DFT results

We ran DFT-r2SCAN on an O atom (bonded to 3 In; 3.51 Å from the defect) at an O vacancy holding one H (charge +1; as H on metal; the missing O was bonded to 1 In and 2 Ga; nearest metals Ga at 2.1 Å, Ga at 2.5 Å, In at 3.1 Å, Ga at 3.2 Å and Ga at 3.6 Å) in a-InGaO (In:Ga = 2:1) (remark: such values missed their lab check; a learned potential made the glass) and found that its oxygen-17 quadrupolar coupling C_Q is 6.04 MHz and its quadrupolar asymmetry is 0.61. We ran PBEsol on rescaled r2SCAN geometries on F at a vacancy trap on the Si sublattice of SiTi in Pnma, No. 62 (F adjacent to 3 Ti, relative to the defect-free crystal and gas-phase F2, pure Si as reservoir for the removed Si) (remark: not checked against measurements) and found that its heat of solution without zero-point correction is -0.84 eV and its E_sol incl. r2SCAN ZPE is -0.82 eV.